Calculated properties

DyVO3 (Pnma) by r2SCAN+U -> formation energy per atom -3.32 eV per atom
Heusler GaNbNi2 by r²SCAN -> net magnetization 0.00 μB/atom
Co7Pt (Fm-3m) by r²SCAN -> atomic volume 11.6 Å^3/atom
silver sulfite (Ag2SO3) (P2_1/c), (001) surface by r²SCAN -> E_surf 0.37 J/m^2
Cu4SrSi3 (P4/mmm), spin-orbit: if heavy by r²SCAN -> logarithmic average phonon frequency ω_log in r2SCAN, including any spin-orbit correction 17.7 meV, clean-limit London penetration depth (r2SCAN, with any spin-orbit correction) 39 nm, clean-limit coherence length (r2SCAN, with any SOC correction) 4338 nm, λ × mean-squared phonon energy 227.9 meV²
Ti2CaO5 (Pmmn) by MPB, on r2SCAN with the gap of HSE06 -> short-wavelength limit of anomalous group-velocity dispersion in a waveguide 599 nm
Ta4GeC2 (Cmcm) by the Boltzmann equation for a metal (on r2SCAN's electron-phonon coupling, with PBEsol's spin-orbit correction) -> electron λ_mfp (300 K, r2SCAN, any SOC correction applied) 3.3 nm, ρ_ph(300 K) from r2SCAN with any SOC correction 69.39 μΩ cm, ρ(300 K) for 8 nm × 8 nm wire (r2SCAN, SOC-corrected where applicable) 67.9 μΩ cm, electron transport relaxation time τ_tr at 300 K (Drude model, r2SCAN, incl. any SOC correction) 7.8 fs, maximum-to-minimum directional resistivity ratio 1.65, electrical resistivity due to phonon scattering at 300 K along the least resistive direction 51.90 μΩ cm
Mo3Zn3N (Fd-3m) by HSE -> largest atomic magnetic moment 0.07 μ_B, saturation magnetic polarisation J_s 0.04 T